Computed values

Formula	Symmetry	Case	Theory	Remark	Energy above its best site at the step [eV]
TiN	Fm-3m	adsorbed atomic O on the (100) surface, unreconstructed, with the step along [010], on the vicinal (501) surface with terraces 10.5 Å wide, one O per 8.4 Å of step, with O at the step, bonded to 1 N of the terrace, 1 Ti of the terrace and 1 Ti of the step's edge	PBEsol	not checked against measurements; on a coarse k-mesh; may be a saddle	3.48